With PET-MAD-S 1.6 (machine-learned potential), we obtain for HfWO$_4$ (P2$_1$, #4) (remark: without LO-TO splitting) a highest-frequency Γ mode without LO–TO splitting of 711 1/cm.

With PET-OMat-S (machine-learned potential), we obtain for CuFeOSe (P3m1, #156) (remark: not the ground state; without LO-TO splitting) a highest-frequency Γ mode without LO–TO splitting of 380 1/cm.